First-principles data

Calculations on a Zn atom (bonded to 5 O; to 4 O without the defect; 3.91 Å from the defect) at interstitial H (charge +1; as a hydroxyl; nearest metals Zn at 2.3 Å, Ga at 2.5 Å, Zn at 2.5 Å, In at 2.7 Å and Ga at 2.9 Å) in amorphous In-Ga-Zn oxide (In:Ga:Zn = 2:1:2) with DFT-r2SCAN (remark: not checked against measurements; a learned potential made the glass; without the cell's charged background, about 0.2 eV higher per unit of positive charge; with the core hole its sign may differ) yield an initial-state Zn 1s binding-energy shift (relative to its element's mean in the defect-free film) of 0.08 eV and an initial-state Zn 1s binding-energy shift (relative to the same atom without the defect) of -0.12 eV.
Calculations on a Zn atom (bonded to 4 O; to 5 O without the defect; 2.27 Å from the defect) at interstitial H (charge -1; as a hydroxyl; nearest metals Zn at 2.3 Å, Zn at 2.4 Å, Zn at 2.5 Å, Zn at 2.5 Å and Zn at 2.5 Å) in amorphous In-Zn oxide (In:Zn = 1:3) with DFT-r2SCAN (remark: not checked against measurements; a learned potential made the glass; it may ionize in a larger cell; metals trap two of the electrons, and in HSE06 such forms are almost never as stable as charge +1; without the cell's charged background, about 0.2 eV higher per unit of positive charge; with the core hole its sign may differ) yield an initial-state Zn 1s binding-energy shift (relative to its element's mean in the defect-free film) of 0.47 eV and an initial-state Zn 1s binding-energy shift (relative to the same atom without the defect) of 0.39 eV.
With DFT-r2SCAN, we obtain for a Zn atom (bonded to 4 O; 3.66 Å from the defect) at an O vacancy (charge +2; the missing O was bonded to 2 Ga and 1 Zn; nearest metals Zn at 1.6 Å, Ga at 2.2 Å, Ga at 2.6 Å, Zn at 3.2 Å and Ga at 3.3 Å) in non-crystalline Ga-Zn oxide of metal composition Ga:Zn = 1:1 (remark: not checked against measurements; a learned potential made the glass; includes a lasting rearrangement of the glass; without the cell's charged background, about 0.2 eV higher per unit of positive charge; with the core hole its sign may differ) an initial-state Zn 1s binding-energy shift (relative to its element's mean in the defect-free film) of 0.27 eV and an initial-state Zn 1s binding-energy shift (relative to the same atom without the defect) of -0.05 eV.
Calculations on a Zn atom (bonded to 4 O; 3.48 Å from the defect) at interstitial H (charge -1; as a hydroxyl; nearest metals Zn at 2.4 Å, Ga at 2.4 Å, Ga at 2.6 Å, Ga at 2.8 Å and Zn at 3.1 Å) in amorphous oxide with a metal composition of In:Ga:Zn = 1:3:6 with DFT-r2SCAN (remark: not checked against measurements; a learned potential made the glass; metals trap two of the electrons, and in HSE06 such forms are almost never as stable as charge +1; without the cell's charged background, about 0.2 eV higher per unit of positive charge; with the core hole its sign may differ) yield an initial-state Zn 1s binding-energy shift (relative to its element's mean in the defect-free film) of 0.07 eV and an initial-state Zn 1s binding-energy shift (relative to the same atom without the defect) of -0.28 eV.
With DFT-r2SCAN, we obtain for a Zn atom (bonded to 4 O; 3.91 Å from the defect) at an O vacancy (charge 0; the missing O was bonded to 1 Ga and 3 Zn; nearest metals Zn at 1.5 Å, Zn at 1.6 Å, Zn at 1.6 Å, Ga at 2.6 Å and Zn at 3.2 Å) in non-crystalline Ga-Zn oxide of metal composition Ga:Zn = 1:5 (remark: not checked against measurements; a learned potential made the glass; with the core hole its sign may differ) an initial-state Zn 1s binding-energy shift (relative to its element's mean in the defect-free film) of -0.07 eV and an initial-state Zn 1s binding-energy shift (relative to the same atom without the defect) of 0.20 eV.
With DFT-r2SCAN, we obtain for a Zn atom (bonded to 4 O; 2.85 Å from the defect) at an O vacancy with one H 2.2 Å away (charge -1; as H on metal; the missing O was bonded to 2 Ga and 1 Zn; the metals nearest to the vacant site are Ga at 1.6 Å, Zn at 1.7 Å, Ga at 2.7 Å, Zn at 3.1 Å and Zn at 3.2 Å) in amorphous In-Ga-Zn oxide (In:Ga:Zn = 1:1:2) (remark: not checked against measurements; a learned potential made the glass; metals trap two of the electrons, and in HSE06 such forms are almost never as stable as charge +1; includes a lasting rearrangement of the glass; without the cell's charged background, about 0.2 eV higher per unit of positive charge; with the core hole its sign may differ) an initial-state Zn 1s binding-energy shift (relative to its element's mean in the defect-free film) of -0.02 eV and an initial-state Zn 1s binding-energy shift (relative to the same atom without the defect) of 0.14 eV.
With DFT-r2SCAN, we obtain for a Zn atom (bonded to 4 O; 3.11 Å from the defect) at an O vacancy (charge +2; the missing O was bonded to 1 Ga and 2 Zn; nearest metals Zn at 2.3 Å, Zn at 2.6 Å, Ga at 2.9 Å, Zn at 3.1 Å and Zn at 3.1 Å) in non-crystalline Ga-Zn oxide of metal composition Ga:Zn = 1:2 (remark: not checked against measurements; a learned potential made the glass; without the cell's charged background, about 0.2 eV higher per unit of positive charge; with the core hole its sign may differ) an initial-state Zn 1s binding-energy shift (relative to its element's mean in the defect-free film) of -0.18 eV and an initial-state Zn 1s binding-energy shift (relative to the same atom without the defect) of -0.04 eV.
Calculations on a Zn atom (bonded to 4 O and 1 H; to 4 O without the defect; 2.18 Å from the defect) at an O vacancy with one H 3.7 Å away (charge -1; as H on metal; the missing O was bonded to 1 In, 1 Ga and 2 Zn; the metals nearest to the vacant site are Ga at 1.2 Å, Ga at 1.7 Å, Ga at 2.8 Å, Zn at 3.0 Å and In at 3.3 Å) in amorphous InGaZnO4 (cooled at 3 K/ps) with DFT-r2SCAN (remark: not checked against measurements; a learned potential made the glass; it may ionize in a larger cell; metals trap two of the electrons, and in HSE06 such forms are almost never as stable as charge +1; without the cell's charged background, about 0.2 eV higher per unit of positive charge; with the core hole its sign may differ) yield an initial-state Zn 1s binding-energy shift (relative to its element's mean in the defect-free film) of 0.28 eV and an initial-state Zn 1s binding-energy shift (relative to the same atom without the defect) of -0.02 eV.
With DFT-r2SCAN, we obtain for a Zn atom (bonded to 4 O; 3.62 Å from the defect) at an O vacancy holding two H (charge +2; as one H on metal and a hydroxyl; the missing O was bonded to 2 In and 1 Zn; nearest metals Zn at 1.9 Å, In at 2.0 Å, In at 2.0 Å, In at 3.2 Å and Zn at 3.9 Å) in non-crystalline In-Zn oxide of metal composition In:Zn = 1:2 (remark: not checked against measurements; a learned potential made the glass; without the cell's charged background, about 0.2 eV higher per unit of positive charge; with the core hole its sign may differ) an initial-state Zn 1s binding-energy shift (relative to its element's mean in the defect-free film) of 0.03 eV and an initial-state Zn 1s binding-energy shift (relative to the same atom without the defect) of -0.06 eV.
Calculations on a Zn atom (neighbours O at 2.08, 2.09, 2.13, 2.27 and 2.33 Å; H at 1.73 Å; nearest metal In at 2.88 Å; 1.73 Å from the defect) at two interstitial H from a split H2 (charge 0; as one H on metal and a hydroxyl; the metals nearest to either H are Zn at 1.7 Å, Zn at 2.0 Å, In at 2.5 Å, In at 2.6 Å and In at 2.6 Å) in amorphous oxide with a metal composition of In:Ga:Zn = 5:1:3 with DFT-r2SCAN (remark: not checked against measurements; a learned potential made the glass; with the core hole its sign may differ) yield an initial-state Zn 1s binding-energy shift (relative to its element's mean in the defect-free film) of 0.05 eV and an initial-state Zn 1s binding-energy shift (relative to the same atom without the defect) of 0.04 eV.
With DFT-r2SCAN, we obtain for a Zn atom (bonded to 4 O; 1.83 Å from the defect) at an O vacancy (charge +2; the missing O was bonded to 1 In, 1 Ga and 1 Zn; nearest metals Zn at 1.8 Å, Ga at 2.0 Å, In at 2.6 Å, In at 3.3 Å and In at 3.4 Å) in amorphous oxide with a metal composition of In:Ga:Zn = 3:1:2 (remark: not checked against measurements; a learned potential made the glass; the structure isn't a minimum in HSE06; without the cell's charged background, about 0.2 eV higher per unit of positive charge; with the core hole its sign may differ) an initial-state Zn 1s binding-energy shift (relative to its element's mean in the defect-free film) of -0.15 eV and an initial-state Zn 1s binding-energy shift (relative to the same atom without the defect) of -0.04 eV.
Calculations on a Zn atom (bonded to 4 O; 3.66 Å from the defect) (the higher in shift of 2 such) at an O vacancy holding one H (charge -1; as H on metal; the missing O was bonded to 1 In and 3 Zn; nearest metals Zn at 1.9 Å, Zn at 2.0 Å, Zn at 2.1 Å, In at 2.6 Å and Zn at 3.1 Å) in non-crystalline In-Zn oxide of metal composition In:Zn = 1:5 with DFT-r2SCAN (remark: not checked against measurements; a learned potential made the glass; metals trap two of the electrons, and in HSE06 such forms are almost never as stable as charge +1; without the cell's charged background, about 0.2 eV higher per unit of positive charge; with the core hole its sign may differ) yield an initial-state Zn 1s binding-energy shift (relative to its element's mean in the defect-free film) of 0.03 eV and an initial-state Zn 1s binding-energy shift (relative to the same atom without the defect) of 0.18 eV.
With DFT-r2SCAN, we obtain for a Zn atom (bonded to 4 O; 3.69 Å from the defect) at an O vacancy holding one H (charge -1; as H on metal; the missing O was bonded to 1 In and 3 Zn; nearest metals In at 1.6 Å, Zn at 2.0 Å, Zn at 2.0 Å, Zn at 2.2 Å and Zn at 3.1 Å) in amorphous In-Ga-Zn oxide (In:Ga:Zn = 2:1:3) (remark: not checked against measurements; a learned potential made the glass; it may ionize in a larger cell; metals trap two of the electrons, and in HSE06 such forms are almost never as stable as charge +1; without the cell's charged background, about 0.2 eV higher per unit of positive charge; with the core hole its sign may differ) an initial-state Zn 1s binding-energy shift (relative to its element's mean in the defect-free film) of 0.08 eV and an initial-state Zn 1s binding-energy shift (relative to the same atom without the defect) of -0.05 eV.
Calculations on a Zn atom (neighbours O at 1.93, 1.94 and 2.05 Å; H at 1.86 Å; nearest metal Zn at 2.91 Å; 1.86 Å from the defect) at an O vacancy holding one H (charge +1; as H on metal; the missing O was bonded to 2 In and 2 Zn; nearest metals In at 1.9 Å, Zn at 2.0 Å, Zn at 2.2 Å, In at 3.0 Å and Ga at 3.0 Å) in amorphous oxide with a metal composition of In:Ga:Zn = 1:1:4 with DFT-r2SCAN (remark: not checked against measurements; a learned potential made the glass; without the cell's charged background, about 0.2 eV higher per unit of positive charge; with the core hole its sign may differ) yield an initial-state Zn 1s binding-energy shift (relative to its element's mean in the defect-free film) of 1.00 eV and an initial-state Zn 1s binding-energy shift (relative to the same atom without the defect) of 1.04 eV.
Calculations on a Zn atom (bonded to 4 O; 3.36 Å from the defect) at interstitial H (charge -1; as H on metal; nearest metals Zn at 1.6 Å, Ga at 1.9 Å, Ga at 2.9 Å, Ga at 2.9 Å and Ga at 3.0 Å) in non-crystalline Ga-Zn oxide of metal composition Ga:Zn = 2:1 with DFT-r2SCAN (remark: not checked against measurements; a learned potential made the glass; usually not the lowest form at this charge; without the cell's charged background, about 0.2 eV higher per unit of positive charge; with the core hole its sign may differ) yield an initial-state Zn 1s binding-energy shift (relative to its element's mean in the defect-free film) of -0.14 eV and an initial-state Zn 1s binding-energy shift (relative to the same atom without the defect) of -0.14 eV.
Calculations on a Zn atom (neighbours O at 1.97, 2.02, 2.05, 2.14 and 2.16 Å; nearest metal In at 2.84 Å) in amorphous oxide with a metal composition of In:Ga:Zn = 3:2:1 (defect-free, quenched sample 4) with DFT-r2SCAN (remark: not checked against measurements; a learned potential made the glass) yield an initial-state Zn 1s binding-energy shift (relative to its element's mean in the defect-free film) of -0.04 eV.